interstitial H in amorphous In-Ga-Sn oxide (In:Ga:Sn = 4:1:1), 155-atom sample no. 3
functional: HISS + transition-state theory with r2SCAN prefactors
remark: a learned potential made the glass; the activation energy is too high, to judge by measurements on In-Ga-Zn oxides
activation energy of the defect's diffusivity (charge +1, 100 to 400 °C): 1.38 eV
log10 of the diffusivity's Arrhenius prefactor in cm²/s (charge +1, 100 to 400 °C): -1.3

interstitial H in amorphous In-Hf oxide (In:Hf = 5:1), 155-atom sample no. 3
functional: HSE06 (relaxed in HSE06) + transition-state theory with r2SCAN prefactors
remark: a learned potential made the glass; the activation energy is too high, to judge by measurements on In-Ga-Zn oxides
activation energy of the defect's diffusivity (charge +1, 100 to 400 °C): 1.15 eV
log10 of the diffusivity's Arrhenius prefactor in cm²/s (charge +1, 100 to 400 °C): -1.3

interstitial H in amorphous Ga-Zn oxide (Ga:Zn = 2:1), 168-atom sample no. 7
functional: HSE06 (relaxed in HSE06) + transition-state theory with r2SCAN prefactors
remark: a learned potential made the glass; the activation energy is too high, to judge by measurements
activation energy of the defect's diffusivity (charge +1, 100 to 400 °C): 0.96 eV
log10 of the diffusivity's Arrhenius prefactor in cm²/s (charge +1, 100 to 400 °C): -2.6

interstitial H in amorphous In-W-Zn oxide (In:W:Zn = 3:1:2), mean over samples
functional: HSE06 + transition-state theory with r2SCAN prefactors
remark: a learned potential made the glass; the activation energy is too high, to judge by measurements on In-Ga-Zn oxides
activation energy of the defect's diffusivity (charge +1, 100 to 400 °C): 1.18 eV

amorphous indium silicon oxide (In:Si = 14:1 in atomic ratio) with interstitial hydrogen, model 2 (152 atoms/cell)
functional: HISS + transition-state theory with r2SCAN prefactors
remark: a learned potential made the glass; the activation energy is too high, to judge by measurements on In-Ga-Zn oxides
activation energy of the defect's diffusivity (charge +1, 100 to 400 °C): 1.17 eV
log10 of the diffusivity's Arrhenius prefactor in cm²/s (charge +1, 100 to 400 °C): -1.7

H at an interstitial site in amorphous In-Sn-Zn oxide (In:Sn:Zn = 4:1:1 at. ratio), model 1 (150 atoms/cell)
functional: HSE06 (relaxed in HSE06) + transition-state theory with r2SCAN prefactors
remark: a learned potential made the glass; the activation energy is too high, to judge by measurements on In-Ga-Zn oxides
activation energy of the defect's diffusivity (charge +1, 100 to 400 °C): 1.10 eV
log10 of the diffusivity's Arrhenius prefactor in cm²/s (charge +1, 100 to 400 °C): -1.1

H at an interstitial site in amorphous In-Sn-Zn oxide (In:Sn:Zn = 1:1:1 at. ratio), model 3 (150 atoms/cell)
functional: HSE06 (relaxed in HSE06) + transition-state theory with r2SCAN prefactors
remark: a learned potential made the glass; the activation energy is too high, to judge by measurements on In-Ga-Zn oxides
activation energy of the defect's diffusivity (charge +1, 100 to 400 °C): 1.04 eV
log10 of the diffusivity's Arrhenius prefactor in cm²/s (charge +1, 100 to 400 °C): -3.0

interstitial H in amorphous In-Ga-Mg oxide (In:Ga:Mg = 1:1:1), 154-atom sample no. 3
functional: DD-PBE0 + transition-state theory with r2SCAN prefactors
remark: a learned potential made the glass; the activation energy is too high, to judge by measurements on In-Ga-Zn oxides
activation energy of the defect's diffusivity (charge +1, 100 to 400 °C): 1.49 eV
log10 of the diffusivity's Arrhenius prefactor in cm²/s (charge +1, 100 to 400 °C): -1.0

amorphous indium tin oxide (In:Sn = 5:1 in atomic ratio) with interstitial hydrogen, model 6 (155 atoms/cell)
functional: HISS + transition-state theory with r2SCAN prefactors
remark: a learned potential made the glass; the activation energy is too high, to judge by measurements on In-Ga-Zn oxides
activation energy of the defect's diffusivity (charge +1, 100 to 400 °C): 1.35 eV
log10 of the diffusivity's Arrhenius prefactor in cm²/s (charge +1, 100 to 400 °C): -1.0